First-principles data

1. CaV2O6 in C2/m, Ta substituting for Ca, 25% Ta: DFT-PBEsol (remark: doubtful: the cells may differ in a second way, such as a distortion that only some of them made, so their differences needn't come from the stated change) lattice constant a 10.65 Å, lattice constant b 3.498 Å, lattice constant c 7.184 Å, change in volume per atom -0.007 %
2. rhombohedral ordered InP0.25As0.75(11-20) surface in R-3m, rhombohedral, film 7.9 angstroms in thickness: DFT-HSE06 density of states within about 0.2 eV of the Fermi level 0.265 states/eV per atom
3. BaMg3La2 in P4/mmm, (101) surface, 11.4 Å film: DFT-HSE06 work function 2.8 eV
4. tetragonal Ca4SnP in P4/mmm, tetragonal, Ca_{Sn}^0, supercell of 24 atoms: r2SCAN+SOC density of states within about 0.4 eV of the Fermi level 0.542 states/eV per atom
5. monoclinic Ga4Al2P3As3 in Pm, monoclinic, P_{As}^0 (site 2 of 3), vs. pure elements, 24 atoms/cell: SevenNet-0+D3(BJ) (machine-learned potential) formation energy -0.2 eV
6. hexagonal LaScO3 (lanthanum scandate) in P-6m2, hexagonal, (11-20) surface, film 14.8 angstroms in thickness: DFT (LDA) (remark: doubtful: it includes the strain energy of another functional's geometry) surface energy 1.8 J/m²
7. monoclinic Sn2Zr3Se8(110) surface in C2/m, monoclinic, film 13.3 angstroms in thickness: DFT-HSE06 mean distance to the nearest neighbour 2.637 Å, distance between the film's outermost nuclei 11.36 Å, shortest distance between two atoms 2.521 Å
8. triclinic BaSn2Te3(010) surface in P-1, triclinic, film 7.0 angstroms in thickness: DFT-r2SCAN electron affinity 4.6 eV
9. Ba4Bi2O in P21/m, neutral Bi vacancy (11-fold site), 28-atom cell: DFT-r2SCAN net spin moment of the cell 1 μB, largest spin moment on one atom 0.034 μB
10. tetragonal Hf5Te4 in I4/m, tetragonal, Ca_{Hf} (13-fold site), 1 out of 15: DFT-PBEsol density of states within about 0.4 eV of the Fermi level 0.601 states/eV per atom
11. tetragonal BaHAt(100) surface in P4/nmm, tetragonal, film 7.1 angstroms in thickness: r2SCAN+SOC (remark: doubtful: it includes the strain energy of another functional's geometry) surface energy 0.4 J/m²
12. rhombohedral Sc4Au2AgGa(11-20) surface in R-3m, rhombohedral, film 4.7 angstroms in thickness: DFT-HSE06 work function 3.8 eV
13. hexagonal Sc2ZrAl6(10-10) surface in P6/mmm, hexagonal, film 6.6 angstroms in thickness: SG4 work function 4.2 eV
14. monoclinic ordered Sr0.5Ca0.5Si0.75Ge0.25N in Pm, monoclinic: PET-OMat-S (machine-learned potential) elastic Debye temperature 403.3 K
15. monoclinic ordered ZnSnP0.5Sb1.5 in C2, monoclinic, In_{Sn}, 1 out of 8: PET-OMat-S (machine-learned potential) substitution energy 0.0 eV
16. tetragonal ScZrRuGa in P4mm, tetragonal: vdW-DF-cx density of states within about 0.2 eV of the Fermi level 0.366 states/eV per atom, mean Fermi velocity 3.179 10⁵ m/s